First-principles data

Compound	Space group	System	Theory	Result
orthorhombic Ta₅B₆(131) surface	Cmmm	B-terminated, with TaB beneath	DFT-r2SCAN	surface relaxation Δz of the outer B atoms (relative to the slab center, outward positive) -0.06 Å
orthorhombic ZnAlON(110) surface	Pmc2₁	ZnAlON-terminated, with ZnAlON beneath	DFT-r2SCAN	surface relaxation Δz of the outer O atoms (relative to the slab center, outward positive) 0.02 Å; surface relaxation Δz of the outer Zn atoms (relative to the slab center, outward positive) -0.13 Å; surface relaxation Δz of the outer Al atoms (relative to the slab center, outward positive) -0.41 Å; surface relaxation Δz of the outer N atoms (relative to the slab center, outward positive) 0.09 Å